DFT results

1. free-standing (101) slab of tetragonal (P42/nmc) HfO₂ with 6 cation layers, indexed on a 3.6 × 3.6 × 5.2 Å cell, bare, doped with 1 N for O and 1 F for O per 45 Å² cell, dopants in the outermost cation layer: LDA on r2SCAN+rVV10 geometries (remark: not checked against measurements; the doped film is only metastable) solution energy (taking up HF and NH3 and giving off H2O) 0.991 eV per N, ΔE_vac(doped) − ΔE_vac(undoped) with ΔE_vac taken as dopant-side face minus far face -0.26 eV
2. polar o-phase (Pca21) ZrO₂ (001) film with 6 layers of metal ions and vacuum on both sides, polar axis c, 1×2 cell, with 2 × (OH⁻ added on the positive face and H⁺ added on the negative face), doped with 2 N for O and 1 O vacancy per 53 Å² cell, dopants in the outermost cation layer at the polarization's negative face: r2SCAN on r2SCAN+rVV10 geometries (remark: not checked against measurements) N solution energy E_sol (NH₃ as source, H₂O as by-product) 1.962 eV per N
3. a free-standing (101) film of 6 cation layers cut from tetragonal (P42/nmc) Hf0.5Zr0.5O2, indexed on a 3.6 × 3.6 × 5.2 Å cell, Hf and Zr in alternate planes, bare, doped with 2 N for O and 1 O vacancy per 45 Å² cell, dopants in the outermost cation layer: PBEsol on r2SCAN+rVV10 geometries (remark: not checked against measurements; the doped film is only metastable) N solution energy E_sol (NH₃ as source, H₂O as by-product) 2.366 eV per N, ΔE_vac(doped) − ΔE_vac(undoped) with ΔE_vac taken as dopant-side face minus far face 0.18 eV